Computed values

We ran DFT-r2SCAN on AuCrO$_{2}$ (R$\bar{3}$m) (in the AuNiO$_{2}$ lattice) and found that its largest spin moment on one atom is 2.559 μB.

When KO$_{2}$RbTl$_{2}$ (Cm) ((010) plane strained biaxially by -1.6%) is calculated with TPSSh, the theoretical band gap is 1.85 eV.

We ran LAK on Fr$_{2}$I$_{5}$MoO (I4mm) (-4.5% strain along the [110] axis, no transverse cell relaxation) (remark: not the ground state) and found that its magnetic moment is 0.11 μB per atom.

When Mo$_{3}$Pd$_{2}$V$_{3}$ (R32) is calculated with DFT-r2SCAN, the density is 9.329 g/cm³, the mean distance to the nearest neighbour is 2.493 Å, the lattice constant a is 6.914 Å, the lattice constant c is 8.429 Å and the mean distance from the Pd site to its 12 nearest neighbours is 2.732 Å.

When Cu$_{3}$Ge (Pm$\bar{3}$m) is calculated with PET-OMAD-S (machine-learned potential), the formation energy is -0.02 eV per atom.

When Li2NaZnF6 (I4/m) is calculated with DFT-r2SCAN, the formation energy is -2.44 eV per atom.

We ran DFT-r2SCAN on Co2Zn2Si (P-3m1) and found that its density is 7.242 g/cm³, its mean distance to the nearest neighbour is 2.362 Å, its lattice constant a is 3.840 Å, its lattice constant c is 4.967 Å and its mean distance from the Zn site to its 11 nearest neighbours is 2.632 Å.

When Sn2Ge3 (R3m) is calculated with DFT-PBEsol, the elastic Debye temperature is 262.8 K.

We ran DFT (LDA) on Rb2NaRhI4Br2 (C2/m) and found that its theoretical band gap is 1.13 eV.

When KTlPdClBr3 (Pm) is calculated with DFT (LDA), the energy of mixing from Tl2PdClBr3 and K2PdClBr3 in the Amm2 structure is 2.117 meV/atom.

We ran MACE-MPA-0 (machine-learned potential) on SrO3 (Aea2) (remark: doubtful: it relaxed to a cell whose proportions differ from the given one's by over 8%) and found that its lowest optical phonon at the zone centre (negative if imaginary) is 83.23 cm⁻¹.

We ran LDA (VWN) on CuLaPd$_{4}$ (Cmmm) and found that its theoretical band gap is 0.00 eV.